Computed values

## SiO2 (110) (I-42d) with a SrGeO3 (10-1) overlayer
r2SCAN+rVV10 results
work of separation per unit area: 1.11 J m-2
minimum distance across the interface d_min: 1.61 Å
interface dipole Δ: -0.16 eV

## film of Ba (110) on TaC (001)
r2SCAN+rVV10 results
interface separation energy: 1.33 J m-2
min(W_sep, 2γ_metal): 0.80 J m-2
wetting angle: 0 °
equilibrium interface separation d_eq: 2.77 Å

## P-3m1 CaMg2Sb2(0001) on Pm-3m TlBr(100)
r2SCAN+rVV10 results
work of separation per unit area: 0.40 J m-2
minimum distance across the interface d_min: 2.65 Å
interface dipole Δ: 0.73 eV

## film of Ba (110) on Sc-terminated ScB2 (0001)
r2SCAN+rVV10 results
interface separation energy: 1.40 J m-2
min(W_sep, 2γ_metal): 0.80 J m-2
wetting angle: 0 °
equilibrium interface separation d_eq: 3.38 Å

## NdTe (100) with a TiN (100) overlayer
r2SCAN+rVV10 results
work of separation per unit area: 0.79 J m-2
minimum distance across the interface d_min: 2.51 Å
contact potential difference V_CPD: -0.28 eV

## CdCN2 (01-12) with a CrSb (0001) overlayer
r2SCAN+rVV10 results
remark: this method failed a lab check: work of separation
work of separation per unit area: 1.19 J m-2

## PrCuS2 (001) with a TeO2 (110) overlayer
r2SCAN+rVV10 results
work of separation per unit area: 1.18 J m-2
minimum distance across the interface d_min: 2.37 Å
interface dipole Δ: -0.88 eV

## Bi(0001) on SrHfO3(001) (orthorhombic perovskite structure)
r2SCAN+rVV10 results
remark: this method failed a lab check: a work of adhesion's change between two substrates
interface separation energy: 0.42 J m-2
min(W_sep, 2γ_metal): 0.42 J m-2
wetting angle: 70 °

## InGaAs2 (100) [zincblende (110)] with a PbSe (100) overlayer
r2SCAN+rVV10 results
work of separation per unit area: 0.41 J m-2
minimum distance across the interface d_min: 2.85 Å
interface dipole Δ: -0.45 eV

## Fm-3m CoSi2(111) on Fm-3m KI(100)
r2SCAN+rVV10 results
remark: this method failed a lab check: work of separation
work of separation per unit area: 0.31 J m-2

## film of Ag (001) on ZrN (110)
r2SCAN+rVV10 results
interface separation energy: 2.08 J m-2
min(W_sep, 2γ_metal): 2.08 J m-2
wetting angle: 53 °
equilibrium interface separation d_eq: 2.42 Å

## F-43m AlP(100) on Pnma Sb2Se3(100)
r2SCAN+rVV10 results
work of separation per unit area: 0.50 J m-2
minimum distance across the interface d_min: 2.46 Å
interface dipole Δ: 0.71 eV

## Ag3Sn (001) with a Ni3Si (100) overlayer
r2SCAN+rVV10 results
work of separation per unit area: 3.22 J m-2
minimum distance across the interface d_min: 2.45 Å
contact potential difference V_CPD: 0.61 eV

## Sc2C (01-11) with a Cu3Al (001) overlayer
r2SCAN+rVV10 results
work of separation per unit area: 2.52 J m-2
minimum distance across the interface d_min: 2.05 Å
contact potential difference V_CPD: 1.67 eV

## Fm-3m CaF2(111) on P4mm BaTiO3(100)
r2SCAN+rVV10 results
work of separation per unit area: 0.81 J m-2
minimum distance across the interface d_min: 2.01 Å
interface dipole Δ: -0.68 eV

## TaO2 (110) with a Ta2GaC (0001) overlayer
r2SCAN+rVV10 results
work of separation per unit area: 3.15 J m-2
minimum distance across the interface d_min: 1.96 Å
contact potential difference V_CPD: 0.80 eV

## film of Sr (111) on LaB6 (111)
r2SCAN+rVV10 results
interface separation energy: 1.27 J m-2
min(W_sep, 2γ_metal): 0.86 J m-2
wetting angle: 0 °
equilibrium interface separation d_eq: 2.29 Å

## CaB2O4 (001) with a cubic CdSe (110) overlayer
r2SCAN+rVV10 results
work of separation per unit area: 0.36 J m-2
minimum distance across the interface d_min: 2.28 Å
interface dipole Δ: 0.65 eV

## ScAs (100) with a Zr (0001) overlayer
r2SCAN+rVV10 results
work of separation per unit area: 2.69 J m-2
minimum distance across the interface d_min: 2.81 Å
contact potential difference V_CPD: 0.06 eV

## film of Na (110) on ε-TaN-type TaN (10−11)
r2SCAN+rVV10 results
interface separation energy: 1.25 J m-2
min(W_sep, 2γ_metal): 0.53 J m-2
wetting angle: 0 °
equilibrium interface separation d_eq: 1.78 Å

## CuSe2 (101) with a TaNi2 (001) overlayer
r2SCAN+rVV10 results
work of separation per unit area: 3.12 J m-2
minimum distance across the interface d_min: 2.27 Å
contact potential difference V_CPD: 0.02 eV

## film of Zn (0001) on Ta-terminated Ta2N (0001)
r2SCAN+rVV10 results
interface separation energy: 3.30 J m-2
min(W_sep, 2γ_metal): 1.15 J m-2
wetting angle: 0 °
equilibrium interface separation d_eq: 1.97 Å

## PtAl (110) with a TaGe2 (10-10) overlayer
r2SCAN+rVV10 results
work of separation per unit area: 3.61 J m-2
minimum distance across the interface d_min: 2.52 Å
contact potential difference V_CPD: -0.85 eV

## Pb2ZrTiO6 (110) [perovskite (100)] with a BiOF (001) overlayer
r2SCAN+rVV10 results
work of separation per unit area: 0.76 J m-2
minimum distance across the interface d_min: 2.26 Å
interface dipole Δ: -0.61 eV